HSE06 predicts that substitutional Ta on the Hf site adjacent to substitutional C on the O site in m-HfO2 (charge 0, spin 1/2, on the O site with 4 Hf at a mean 2.20 Å, about C1 symmetry, nucleus: Hf with 6 O at 2.03 to 2.29 Å and 1 C at 2.25 Å, 2.25 Å from the atom with the most spin) (remark: hardly checked against measurements for such a metal; this charge is never the stable one; the isotropic part lacks core polarization) has an A_iso(¹⁷⁷Hf) of 33.2 MHz and a ¹⁷⁷Hf dipolar HFC A_dip (A∥ = A_iso + 2A_dip) of 4.89 MHz.
rev-vdW-DF2 gives the reaction Ru(Me-amd)2* → Ru(CH3NC(CH3)NCH2)(Me-amd)* + H* on Ru(10-15) (Me-amd: N,N'-dimethylacetamidinate) (remark: this method puts whole depositions too far uphill) a reaction energy at infinite separation of the adsorbed species of -0.16 eV.
rev-vdW-DF2 predicts that a 3-layer stack of WSi2N4 in AbBcBbA CaAbAaC AcCbCcA stacking (sites lettered from the bottom, anions in capitals) (remark: not checked against measurements; this method probably binds layers somewhat too strongly) has an interlayer binding energy per interface of 24.84 meV/Å².
LDA gives the NbOI2-type NbOF2 monolayer (relaxed from a polar start) (remark: not checked against measurements; rough, as the gap is nearly or fully closed; it has no polar well; another form is lower than the polar one) a valence band edge referenced to the upper vacuum level of -6.245 eV and a conduction band minimum relative to the top vacuum level of -6.150 eV.
B3LYP-D4/C-PCM predicts that the second transition state in the aqueous cleavage of the Si-O bond of Si(OH)3-OH by F⁻ (no further explicit waters, etchant at 1 mol/L, associative path; at this point: Si-O breaks and H transfer) has a r(Si–O_leaving) of 2.608 Å and a magnitude of the unstable-mode frequency of 137 cm⁻¹.
r²SCAN predicts that interstitial Si near the interface of Si4O5N2 on Si(001) (0.3 Å into the amorphous Si4O5N2 from interface 1, bonded to 1 N + 3 Si at charge +2, bonded to 1 O + 2 Si at charge -2, Fermi level at the VBM of Si, against Si) (remark: one site in one model; includes a wider rearrangement of the stack; the defect moves or rebonds away from this site; not converged with the cell's size; not checked against measurements) has a defect formation energy in charge state +2 of 2.04 eV and a defect formation energy in charge state +1 of 2.02 eV.
r²SCAN on HSE06 geometries gives Pd on Si's site in beta-Si3N4 in P63/m (charge +1, spin 1/2, about Cs symmetry, nucleus: N with 3 Si at 1.71 to 1.73 Å, 4.39 Å from the atom with the most spin) (remark: in a test radical the isotropic part was over 25% off the all-electron value) a ¹⁴N isotropic hyperfine coupling constant of 4.90 MHz and a nitrogen-14 anisotropic hyperfine parameter (A∥ − a)/2 of 1.82 MHz.
LAK on r²SCAN geometries gives an O atom (of a hydroxyl; neighbours Ga at 1.89 Å (which has 4 O), Ga at 1.89 Å (3 O); H at 0.973 Å; 0.97 Å from the defect) at an O vacancy holding two H (charge +2; as one H on metal and a hydroxyl; the missing O was bonded to 3 Ga; nearest metals Ga at 1.8 Å, Ga at 2.0 Å, Ga at 2.2 Å, Ga at 3.1 Å and Zn at 3.6 Å) in amorphous Ga-Zn-O with Ga:Zn = 5:1 (remark: such values missed their lab check; a learned potential made the glass) an oxygen-17 quadrupolar coupling C_Q of 7.86 MHz and an asymmetry η_Q of the quadrupole coupling tensor of 0.64.